[hybrid DFT (HSE06)] monoclinic HfO2, Tc replacing Hf, charge +2, spin 1/2, about C1 symmetry, nucleus: O with 1 Tc at 1.86 Å and 2 Hf at 2.23 to 2.27 Å, 1.86 Å from the atom with the most spin: principal ¹⁷O hyperfine value (smallest in size) = 7.46 MHz, principal ¹⁷O hyperfine value (middle in size) = 11.9 MHz, principal ¹⁷O hyperfine value (largest in size) = -31.0 MHz, core-polarization part of the isotropic ¹⁷O hyperfine coupling = 7.37 MHz
[hybrid DFT (HSE06)] monoclinic zirconia, C_{O}–Ge_{Zr} center, charge -1, spin 1/2, on the O site with 4 Zr at a mean 2.21 Å, about C1 symmetry, nucleus: O with 3 Zr at 2.05 to 2.17 Å, 3.09 Å from the atom with the most spin (remark: this charge is never the stable one): principal ¹⁷O hyperfine value (smallest in size) = -3.22 MHz, principal ¹⁷O hyperfine value (middle in size) = -3.30 MHz, principal ¹⁷O hyperfine value (largest in size) = -13.1 MHz, core-polarization part of the isotropic ¹⁷O hyperfine coupling = 2.53 MHz